{"formula": "gas-phase dissociative electron attachment e⁻ + InMeF2 → InMeF + F⁻", "xc": "B2GP-PLYP-D3(BJ)//ωB97X-D3(BJ)", "remark": "not checked against measurements", "thermochemical threshold energy at 0 K [eV]": 1.36}
{"formula": "gas-phase dissociative ionization e⁻ + Ru(allyl)I → Ru(allyl) + I⁺ + 2 e⁻", "xc": "r2SCAN-D4//ωB97X-D3(BJ)", "remark": "not checked against measurements; includes a large, rough spin-orbit shift", "thermochemical threshold energy at 0 K [eV]": 13.59}
{"formula": "dissociative electron attachment to gas-phase SbO2F yielding SbO2⁻ + F", "xc": "CCSD(T)//ωB97X-D3(BJ)", "remark": "not checked against measurements", "thermochemical threshold energy at 0 K [eV]": 0.27}
{"formula": "the gas-phase dissociative ionization e⁻ + SiF2(NEtMe) → SiF2 + NEtMe⁺ (rearranged) + 2 e⁻", "xc": "r2SCAN-D4//ωB97X-D3(BJ)", "remark": "not checked against measurements", "thermochemical threshold energy at 0 K [eV]": 7.51}
{"formula": "dissociative electron ionisation of isolated Ti(NH2)2 (products: Ti(NH2), NH2⁺, 2 e⁻)", "xc": "r2SCAN-D4//ωB97X-D3(BJ)", "remark": "not checked against measurements", "thermochemical threshold energy at 0 K [eV]": 15.05}
{"formula": "polar dissociation of an isolated MoO2ClI molecule to MoO2Cl⁺ and I⁻ by electron impact", "xc": "PBE0-D3(BJ)//ωB97X-D3(BJ)", "remark": "not checked against measurements", "thermochemical threshold energy at 0 K [eV]": 9.28}
{"formula": "gas-phase dissociative ionization e⁻ + GaMe2(SMe) → GaMe2 + SMe⁺ + 2 e⁻", "xc": "ωB97M-V//ωB97X-D3(BJ)", "remark": "not checked against measurements", "thermochemical threshold energy at 0 K [eV]": 12.76}
{"formula": "gas-phase dissociative electron attachment e⁻ + nBuSH → nPr + CH2SH⁻", "case": "parent molecule: 1-butanethiol", "xc": "r2SCAN-D4//ωB97X-D3(BJ)", "remark": "not checked against measurements", "thermochemical threshold energy at 0 K [eV]": 2.69}
{"formula": "the gas-phase dissociative electron attachment e⁻ + TeHCl → TeCl + H⁻", "xc": "B2GP-PLYP-D3(BJ)//ωB97X-D3(BJ)", "remark": "not checked against measurements", "thermochemical threshold energy at 0 K [eV]": 1.97}
{"formula": "gas-phase dissociative attachment (e + InH(OH) → OH + InH⁻)", "xc": "CCSD(T)//ωB97X-D3(BJ)", "remark": "not checked against measurements", "thermochemical threshold energy at 0 K [eV]": 2.11}
{"formula": "NF2⁻ + NF2 channel of DEA to gaseous N2F4", "case": "parent molecule: tetrafluorohydrazine", "xc": "r2SCAN-D4//ωB97X-D3(BJ)", "remark": "not checked against measurements", "thermochemical threshold energy at 0 K [eV]": -0.26}
{"formula": "gas-phase dissociative electron attachment e⁻ + NiCp(OH) → NiCp⁻ + OH", "xc": "r2SCAN-D4//ωB97X-D3(BJ)", "remark": "not checked against measurements; a ground state's spin is unsure", "thermochemical threshold energy at 0 K [eV]": 3.44}
{"formula": "gas-phase CF3⁺ production via e⁻ + CF3CHF → CF3⁺ + CHF + 2e⁻", "case": "parent molecule: 1,2,2,2-tetrafluoroethyl radical", "xc": "CCSD(T)//ωB97X-D3(BJ)", "remark": "not checked against measurements", "thermochemical threshold energy at 0 K [eV]": 12.87}
{"formula": "the gas-phase dissociative ionization e⁻ + ZrCl3(O2CH) → ZrCl3 + O2CH⁺ (rearranged) + 2 e⁻", "xc": "ωB97M-V//ωB97X-D3(BJ)", "remark": "not checked against measurements", "thermochemical threshold energy at 0 K [eV]": 12.73}
{"formula": "gas-phase dissociative ionization e⁻ + SeH(SMe) → SeH⁺ + SMe + 2 e⁻", "xc": "r2SCAN-D4//ωB97X-D3(BJ)", "remark": "not checked against measurements", "thermochemical threshold energy at 0 K [eV]": 12.13}
{"formula": "dissociative electron ionisation of isolated Ir(SiH3)(CO)3 (products: Ir(SiH3)(CO)2, CO⁺, 2 e⁻)", "xc": "CCSD(T)//ωB97X-D3(BJ)", "remark": "not checked against measurements", "thermochemical threshold energy at 0 K [eV]": 15.60}
{"formula": "the gas-phase dissociative electron attachment e⁻ + In(NCO)2 → In(NCO)⁻ + NCO", "xc": "PBE0-D3(BJ)//ωB97X-D3(BJ)", "remark": "not checked against measurements", "thermochemical threshold energy at 0 K [eV]": 1.10}
{"formula": "the gas-phase dissociative ionization e⁻ + IrHCl2 → IrCl2⁺ + H + 2 e⁻", "xc": "CCSD(T)//ωB97X-D3(BJ)", "remark": "not checked against measurements", "thermochemical threshold energy at 0 K [eV]": 12.72}
{"formula": "gas-phase ion-pair formation e⁻ + Zn(allyl)Cl → ZnCl⁻ + allyl⁺ + e⁻", "xc": "B2GP-PLYP-D3(BJ)//ωB97X-D3(BJ)", "remark": "not checked against measurements", "thermochemical threshold energy at 0 K [eV]": 8.35}
{"formula": "gas-phase dissociative electron attachment e⁻ + Si(vinyl)2 → Si(vinyl) + C2H3⁻", "xc": "r2SCAN-D4//ωB97X-D3(BJ)", "remark": "not checked against measurements", "thermochemical threshold energy at 0 K [eV]": 2.85}
{"formula": "gas-phase dissociative ionization e⁻ + SiH(NEt2)2 → Si(NEt2)2⁺ + H + 2 e⁻", "xc": "PBE0-D3(BJ)//ωB97X-D3(BJ)", "remark": "not checked against measurements", "thermochemical threshold energy at 0 K [eV]": 8.90}
{"formula": "gas-phase dissociative ionization e⁻ + GeMe3(tBu) → GeMe3⁺ + tBu + 2 e⁻", "xc": "B2GP-PLYP-D3(BJ)//ωB97X-D3(BJ)", "remark": "not checked against measurements", "thermochemical threshold energy at 0 K [eV]": 9.36}
{"formula": "gas-phase dissociative ionization e⁻ + ZnMe(tBu) → ZnMe⁺ + tBu + 2 e⁻", "xc": "ωB97M-V//ωB97X-D3(BJ)", "remark": "not checked against measurements", "thermochemical threshold energy at 0 K [eV]": 9.80}
{"formula": "gas-phase electron-impact dissociative ionization HfCl2(OH)2 + e⁻ → Cl⁺ + HfCl(OH)2 + 2e⁻", "xc": "ωB97M-V//ωB97X-D3(BJ)", "remark": "not checked against measurements", "thermochemical threshold energy at 0 K [eV]": 18.33}